Relaxed structures from a DFT study of the aqueous oxidation of the Si-Ge bond of Si(GeH3)(OH)2-GeH3 (a cluster model of SiGe) by H2O2; no further explicit waters, one-step oxidation

They can include metastable forms and fragments. Learned potentials proposed many of the starting structures.

The reactants' complex (2 Ge, 10 H, 4 O and 1 Si atoms, singlet), relaxed in B3LYP-D4 in a continuum of water:
17
pbc="F F F"
O -0.365 -1.39 0.57
Si 0.441 -0.161 -0.245
O -0.405 -0.005 -1.657
Ge 0.287 1.837 1.076
Ge 2.674 -0.797 -0.822
O -3.037 -0.055 -0.655
O -3.078 -1.267 0.119
H -0.145 -1.561 1.5
H -1.375 0.092 -1.533
H -1.195 2.22 1.288
H 0.994 3.019 0.377
H 0.937 1.648 2.463
H 2.681 -2.098 -1.653
H 3.36 0.315 -1.642
H 3.501 -1.03 0.459
H -3.155 0.644 0.017
H -2.121 -1.411 0.338

The products' complex (2 Ge, 10 H, 4 O and 1 Si atoms, singlet), relaxed in B3LYP-D4 in a continuum of water:
17
pbc="F F F"
O -0.909 0.115 1.848
Si 0.44 -0.504 1.146
O 1.226 -1.172 2.435
Ge -0.141 -2.127 -0.509
Ge 1.342 1.708 -1
O -2.468 1.339 -0.015
O 1.384 0.648 0.483
H -1.533 0.571 1.226
H 2.098 -1.566 2.281
H -0.848 -3.348 0.121
H -1.107 -1.524 -1.553
H 1.097 -2.646 -1.272
H 2.765 2.266 -1.101
H 0.962 0.805 -2.183
H 0.291 2.797 -0.736
H -1.884 1.957 -0.485
H -2.713 0.681 -0.686
